Computed values

compound  space group  functional  vibrational Helmholtz free energy at 50 K [meV per atom]  vibrational Helmholtz free energy at 100 K [meV per atom]  vibrational Helmholtz free energy at 200 K [meV per atom]  vibrational Helmholtz free energy at 298 K [meV per atom]  vibrational Helmholtz free energy at 600 K [meV per atom]  vibrational Helmholtz free energy at 1000 K [meV per atom]
CaSmCuO3Cl  P4/nmm  r²SCAN  49  47  35  13  -92  -290
NaBS2O8  P2/c  r²SCAN  104  103  95  81  10  -133
Fe2(SeO4)3  R-3  r2SCAN+U  75  73  63  46  -40  -208
Rb4K3Au3O2  Immm  r²SCAN  15  3  -34  -83  -277  -594